First-principles data

The (010) facet of NiAuSn8 intermetallic in #21 (film thickness 17.5 Å) was studied in SevenNet-0 (machine-learned potential), where its specific surface energy equals 0.15 J/m².
The (001) surface of Fe4Co in I4/mmm (7.1 Å film) was studied in DFT-PBE, where its specific surface energy equals 2.59 J/m².
Within PET-MAD-S 1.6 (machine-learned potential), the (010) facet of ordered W0.25Mo0.75 in #71 (film thickness 6.7 Å) is found to have a specific surface energy of 3.14 J/m².
The (110) surface of InN in F-43m (8.9 Å film) was studied in MACE-MPA-0 (machine-learned potential), where its specific surface energy equals 1.29 J/m².
The (11-20) facet of Sc2V intermetallic in #187 (film thickness 9.4 Å) was studied in PET-OMat-S (machine-learned potential), where its specific surface energy equals 1.18 J/m².
The (11-20) facet of ordered Mg0.5Zn0.5O in #166 (film thickness 6.1 Å) was studied in PET-OMAD-S+D3(BJ) (machine-learned potential), where its specific surface energy equals 2.36 J/m².
The (001) facet of WCu intermetallic in #67 (film thickness 8.0 Å) was studied in DFT-PBEsol (remark: doubtful: it includes the strain energy of another functional's geometry), where its specific surface energy equals 3.82 J/m².
The (11-20) facet of NiAg intermetallic in #187 (film thickness 6.8 Å) was studied in PET-OMat-S (machine-learned potential), where its specific surface energy equals 1.11 J/m².